First-principles data

| compound | system | functional | remark | third-intermediate electronic energy relative to separated reactants, after bond scission with a new group on the centre [kJ mol⁻¹] | electronic energy of TS4 (H transfer) relative to the separated reactants [kJ mol⁻¹] | relative electronic energy of the product complex (separated reactants set to zero) [kJ mol⁻¹] |
|---|---|---|---|---|---|---|
| the aqueous cleavage of the Si-H bond of SiH(NH2)2-H (a cluster model of hydrogen-rich nitride or polysilazane) by HF2⁻ | 3 further explicit waters, etchant at 1 mol/L, associative path | ωB97M-V/SMD//B3LYP-D4 | this method missed its lab check | -54.2 | -46.5 | -163.3 |